{"formula": "lithium stannate (Li2SnO3)", "sg": "C2/m", "case": "temperature: 300", "xc": "PET-MAD, anharmonic (SCPH), static frequency at 300 K, on a structure that the potential relaxed and DFT didn't", "static SCPH frequency of the lowest zone-center optical mode at 300 K using an MLIP [cm^-1]": 120}